Au5Bi2Sb4 (#15), (13-4)-oriented surface / r2SCAN+D4 / work function 4.59 eV